DFT results

At the DFT-r2SCAN level, HfZr5N6 in C2/m ((100) in-plane biaxial strain of +2%, no out-of-plane cell relaxation) shows a D(E) averaged from about 0.4 eV below to about 0.4 eV above EF of 0.309 states/eV per atom.

At the LDA (VWN) level, MnFe2Pt9 in P4/mmm shows a D(E) averaged from about 0.4 eV below to about 0.4 eV above EF of 0.981 states/eV per atom, an electron spin polarization in an energy window around EF of -19.96 % and a highest spin moment of any atom of 3.661 Bohr magnetons.

According to GFN1-xTB (tight binding), Mo3ReS8 in P-6m2 ((0001) biaxial strain, ε = -3.6%) (remark: doubtful: it relaxed to a cell whose proportions differ from the given one's by over 8%) has a D(E) averaged from about 0.4 eV below to about 0.4 eV above EF of 0.248 states/eV per atom, an E_strained − E_unstrained of 29.24 meV/atom and an avg. in-plane stress (+ = tension) of -7.555 GPa.

At the rVV10 level, ordered PtMoSe0.5Te3.5 in Pm shows a D(E) averaged from about 0.4 eV below to about 0.4 eV above EF of 0.469 states/eV per atom.

At the DFT (LDA) level, Nb4CN3 in Amm2 (Amm2 ordered phase) shows a D(E) averaged from about 0.4 eV below to about 0.4 eV above EF of 0.341 states/eV per atom and a total energy with respect to the Cmm2-ordered phase of -1.789 meV/atom.

According to SCAN, ordered Hf0.5Zr0.5NbO4 in Amm2 has a D(E) averaged from about 0.4 eV below to about 0.4 eV above EF of 0.565 states/eV per atom.

According to DFT-PBEsol, NbSSe in P-6m2 (5% unlike-species pairs, P-6m2 ordering) (remark: doubtful) has a D(E) averaged from about 0.4 eV below to about 0.4 eV above EF of 0.696 states/eV per atom.

According to revPBE+D3(BJ), ordered CuTe0.5Se0.5 in P-6m2 (pressurized to 6 GPa) has a D(E) averaged from about 0.4 eV below to about 0.4 eV above EF of 0.347 states/eV per atom.

At the DFT-PBE level, CoSn3 in P42/mnm shows a D(E) averaged from about 0.4 eV below to about 0.4 eV above EF of 0.926 states/eV per atom, an electron spin polarization in an energy window around EF of -29.05 % and a highest spin moment of any atom of 0.714 Bohr magnetons.

According to DFT-PBE, TaMo3S8 in Pmm2 (-0.8% uniaxial deformation along [001]) has a D(E) averaged from about 0.4 eV below to about 0.4 eV above EF of 0.224 states/eV per atom.

At the rSCAN level, Fe3NiB2 in Cmcm ((001) biaxial strain, ε = +2%) shows a D(E) averaged from about 0.4 eV below to about 0.4 eV above EF of 0.490 states/eV per atom, an electron spin polarization in an energy window around EF of -42.00 % and a highest spin moment of any atom of 2.600 Bohr magnetons.

At the LDA (VWN) level, C14 ZrOs2 shows a D(E) averaged from about 0.4 eV below to about 0.4 eV above EF of 0.910 states/eV per atom.

At the DFT-r2SCAN level, VNbO4 in P21 (spin polarisation off) shows a D(E) averaged from about 0.4 eV below to about 0.4 eV above EF of 0.745 states/eV per atom.

According to DFT-PBE, Ta3C2Si in P63/mmc has a D(E) averaged from about 0.4 eV below to about 0.4 eV above EF of 0.439 states/eV per atom.

At the BLYP level, MgNiFe4O8 in R3m ((0001) biaxial strain, ε = -2.4%) (remark: not the ground state) shows a D(E) averaged from about 0.4 eV below to about 0.4 eV above EF of 0.980 states/eV per atom, an electron spin polarization in an energy window around EF of -3.96 % and a highest spin moment of any atom of 3.696 Bohr magnetons.

At the PBE+D3(BJ) level, Zr5AsPTe4 in R3m ((0001) biaxial strain, ε = +1%) shows a D(E) averaged from about 0.4 eV below to about 0.4 eV above EF of 0.350 states/eV per atom, an E_strained − E_unstrained of 1.917 meV/atom and an avg. in-plane stress (+ = tension) of 1.329 GPa.

At the PW91 level, HfNbAlC in P63mc shows a D(E) averaged from about 0.4 eV below to about 0.4 eV above EF of 0.322 states/eV per atom.

According to DFT-PBEsol, ScBa2Cu3O7 in Pmmm (remark: doubtful) has a D(E) averaged from about 0.4 eV below to about 0.4 eV above EF of 0.294 states/eV per atom.

At the DFT-r2SCAN level, La4Fe3O10 in I4/mmm shows a D(E) averaged from about 0.4 eV below to about 0.4 eV above EF of 0.345 states/eV per atom and an electron spin polarization in an energy window around EF of -55.52 %.

According to DFT-PBE, Hf2ZrCN2 in C2 ((001) biaxial strain, ε = -1.2%) has a D(E) averaged from about 0.4 eV below to about 0.4 eV above EF of 0.262 states/eV per atom, an E_strained − E_unstrained of 5.790 meV/atom and an avg. in-plane stress (+ = tension) of -6.284 GPa.

At the DFT-PBE level, PtNi3Si4 in Pm shows a D(E) averaged from about 0.4 eV below to about 0.4 eV above EF of 0.274 states/eV per atom.

According to DFT (LDA), MnPt2Ni9 in Cmmm has a D(E) averaged from about 0.4 eV below to about 0.4 eV above EF of 1.517 states/eV per atom, an electron spin polarization in an energy window around EF of -28.27 % and a highest spin moment of any atom of 3.084 Bohr magnetons.

According to DFT-PBE, TiMo3 in Fm-3m has a D(E) averaged from about 0.4 eV below to about 0.4 eV above EF of 0.805 states/eV per atom and a max. Γ phonon freq. (computed cell) of 298.0 cm⁻¹.

According to DFT-r2SCAN, Hf3Nb3Al2C4 in P3m1 (pressurized to 2 GPa) has a D(E) averaged from about 0.4 eV below to about 0.4 eV above EF of 0.302 states/eV per atom.

At the RPBE level, VO2(B) in C2/m (+1.6% biaxial strain in the (001) plane) shows a D(E) averaged from about 0.4 eV below to about 0.4 eV above EF of 0.418 states/eV per atom, an electron spin polarization in an energy window around EF of 96.55 % and a highest spin moment of any atom of 1.132 Bohr magnetons.

At the PW91 level, Li8VO6 in R-3 (remark: doubtful: the average over energy may be far from the value at the Fermi level itself, and can even change the other way) shows a D(E) averaged from about 0.4 eV below to about 0.4 eV above EF of 0.241 states/eV per atom.

At the DFT-PBEsol level, CoCrTe4 in P21/c (remark: doubtful) shows a D(E) averaged from about 0.4 eV below to about 0.4 eV above EF of 0.540 states/eV per atom, an electron spin polarization in an energy window around EF of -37.41 % and a highest spin moment of any atom of 2.069 Bohr magnetons.

At the DFT-PBEsol level, La3Ru4Fe4B6 in Fmm2 (+4.5% shear strain between [010] and [100]) shows a D(E) averaged from about 0.4 eV below to about 0.4 eV above EF of 0.754 states/eV per atom, an electron spin polarization in an energy window around EF of -24.97 %, a highest spin moment of any atom of 1.438 Bohr magnetons, an E_strained − E_unstrained of 5.845 meV/atom and a shearing stress (τ) of 3.258 GPa.

According to DFT-PBEsol, Mn5Si3 in P63/mcm (-1% uniaxial deformation along [11-20]) has a D(E) averaged from about 0.4 eV below to about 0.4 eV above EF of 1.172 states/eV per atom, an E_strained − E_unstrained of 1.522 meV/atom and a uniaxial stress (tension positive) of -4.011 GPa.

At the DFT-PBEsol level, RuCuAl4 in P21/m (-1.5% uniaxial strain along [001]) shows a D(E) averaged from about 0.4 eV below to about 0.4 eV above EF of 0.406 states/eV per atom and an E_strained − E_unstrained of 1.397 meV/atom.

At the GFN1-xTB (tight binding) level, Si6CGe5 in P3m1 (pressurized to 6 GPa) shows a D(E) averaged from about 0.4 eV below to about 0.4 eV above EF of 0.101 states/eV per atom.

According to DFT-PBEsol, MoReSn2S8 in P3m1 has a D(E) averaged from about 0.4 eV below to about 0.4 eV above EF of 0.233 states/eV per atom.